DFT results

| formula | symmetry | case | experiment | method | result |
|---|---|---|---|---|---|
| Al2VO4(PO4) | C2 | - | - | DD-r2SCANH | calculated band gap E_g 8.00 eV |
| orthorhombic yttrium aluminum carbide YAl3C3 | Pnma, No. 62 | - | - | HSE06 | calculated E_g^dir 0.92 eV; calculated band gap with SOC 0.76 eV |
| rhombohedral strontium bismuth iodide Sr2BiI | R-3m, No. 166 | neutral I vacancy, I-rich | - | r2SCAN+rVV10 | formation energy 3.79 eV |
| Co5As | P4/mmm | - | - | r2SCAN | maximum on-site magnetic moment 1.99 Bohr magnetons; saturation magnetization 1.24 T; spin polarization ratio at the Fermi energy (absolute value) 59 %; energy of the lowest non-ferromagnetic order relative to the ferromagnetic state 5 meV per magnetic atom |
| hexagonal Ge2 Ni6 Si1 | P-62m, No. 189 | (10-10) facet, spin-paired calculation | - | r2SCAN | surface energy per unit area 1.86 J m⁻² |
| Ba2LaYPd4 | Pm | - | - | r2SCAN | B_0 48 GPa |
| NaCd30MoTe24Se8 | Cmm2 | - | - | r2SCAN+rVV10 | ρ 5.67 g/cm^3; signed distance to the hull of all other phases (positive above) 54 meV/atom; cohesive energy 2.54 eV/atom; D(E_F) 0.00 per eV per atom |
| ScIrAl2 | Cmcm | - | - | r2SCAN | mean formation energy of a set of vacancies 2.08 eV |
| cubic Bi1 C1 La3 | Pm-3m, No. 221 | - | - | r2SCAN+rVV10, harmonic | softest optical mode frequency at the Γ point (r2SCAN, negative for an unstable mode) 76 cm-1; r2SCAN frequency of the highest-lying Γ phonon before the LO-TO correction 260 cm-1; lowest r2SCAN vibrational frequency among modes that double the unit cell (negative for an imaginary mode) -21 cm-1; r2SCAN imaginary soft-mode frequency (most negative value, 0 if none) -21 cm-1; maximum phonon frequency (r2SCAN) 373 cm-1 |
| orthorhombic strontium stannate | Pnma, No. 62 | - | band gap = 4.0 eV (approximate value) | HSE06 | calculated band gap E_g 3.60 eV |
| trigonal C3 Mg5 Nb2 O6 Ti2 | P-3m1, No. 164 | - | - | r2SCAN | Wulff shape elongation 1; equilibrium crystal shape (ECS) flatness 1.12; Wulff area fraction of the main facet family 92 %; surface energy weighted by Wulff facet area fractions 1.30 J m⁻²; formation energy of a 5 nm nanoparticle -2.092 eV/atom; sphericity of the Wulff shape 0.83 |
| orthorhombic germanium(IV) sulfide (GeS2) | Ibam, No. 72 | - | - | HSE06+D3 | total magnetic moment per atom 0.00 Bohr magnetons per atom |